{"compound": "monoclinic HfO2", "space_group": "P21/c", "system": "Sn on Hf's site next to interstitial Cu, charge +1, atom: Cu with 4 O at 1.92 to 2.41 Å, 1 Sn at 2.54 Å and 3 Hf at 2.68 to 2.82 Å, part of the defect", "method": "r2SCAN ΔSCF", "remark": "such values missed their lab check, which had only other elements", "Cu 2p XPS chemical shift vs. Cu on the Hf site (q = -3) [eV]": 3.04, "initial-state contribution to the Cu 2p core-level shift relative to substitutional Cu on the Hf site in charge state -3 [eV]": 3.29, "core-hole screening contribution to the Cu 2p binding-energy shift with respect to substitutional Cu_Hf with charge -3 [eV]": -0.25}
{"compound": "α-Al2O3", "system": "Cu(i)-La(Al) complex, charge +1, atom: Cu with 6 O at 2.02 to 2.12 Å and 2 Al at 2.17 to 2.26 Å, part of the defect", "method": "PBEsol ΔSCF on r2SCAN geometries", "remark": "such values missed their lab check, which had only other elements", "Cu 2p XPS chemical shift vs. Cu on the Al site (q = -2) [eV]": 2.64}